Calculated properties

We ran r2SCAN+rVV10 on an isolated Sb atom on 2×1-reconstructed Si(100) with each dimer atom capped by one H and found that its shortest adatom–H bond length at the saddle point of the hop with the lowest activation energy is 2.20 Å, its height h at the TS of the most favorable hop, above the top atom of the clean surface is -0.04 Å, its Bader partial charge at the lowest-barrier hop's transition state is 0.09 e and its absolute Hirshfeld spin moment of the adatom at the saddle point of the easiest hop is 0.79 μ_B.